First-principles data

## InSbNi2O6 (R3), Zn substituting for Ni (site 1 of 2), 25% Zn
PBE+U results
remark: not the ground state
cell spin magnetic moment: 6 Bohr magnetons
largest atomic spin magnetic moment: 1.805 Bohr magnetons

## orthorhombic Sc2InY2N5 (Immm, #71), (010) slab, t_film = 7.0 Å
DFT (LDA) results
CBM depth below vacuum: 3.4 eV